DFT results

crystal  system  functional  remark  result
SiF3 adsorbed on Si-terminated t-MoSi2(112)  -  optB88-vdW//rev-vdW-DF2  the same calculation in rev-vdW-DF2 missed its lab check  energy of formation from HF(g), SiH4(g) and H2(g) -4.82 eV
bare (-111) surface of monoclinic ZrO2  Cl atom (bonded to 2 Zr of the surface) of reacted Si2Cl6 (split into Cl4Si2 (on O and Zr) and 2 × Cl (on Zr)), areal coverage of 0.75 per square nanometer  r2SCAN on r2SCAN+rVV10 geometries  other products may be lower  Bader charge on Cl in the ground state -0.71 e; final-state partial charge on Cl from Bader analysis, including the charge of the core hole 0.01 e; extra electrons in the adsorbate's Bader volumes with the core hole relative to the ground state (overestimate of charge transfer) 0.22